O_i near the o-HfO2(100)/a-SiO2 interface, 1.2 Å from interface 1 in a-SiO2, bonded to 2 O for q = +2 and to 1 Hf + 1 Si for q = -2 / HISS (remark: one site in one model; a metastable level in HSE06; the same calculation in HSE06 missed its lab check) / thermodynamic transition level (0/-1) with respect to the valence band maximum of orthorhombic HfO2: 3.27 eV